1. initially clean Si(100)-p(2×2) with buckled dimers after adsorption of 1.7 I atoms per nm², reaction HI(g) → I(surface) + 1/2 H2(g), 1.18 nm² cell: rev-vdW-DF2//r²SCAN+rVV10 (remark: r2SCAN+rVV10 missed its lab check on metals) mean ΔE_rxn from zero up to this coverage -1.85 eV
2. rearranged, initially bare β-Si₃N₄(0001) with 2.7 N/nm² each replaced by 3 Br, reaction N(surface) + 3/2 Br2(g) → 3 Br(surface) + 1/2 N2(g), 1.50 nm² cell: HSE06//r²SCAN+rVV10 (remark: not checked against measurements; a rebuilt layer, which a real surface needn't reach; its edge-sharing tetrahedra may be unusually reactive) mean ΔE_rxn from zero up to this coverage -5.02 eV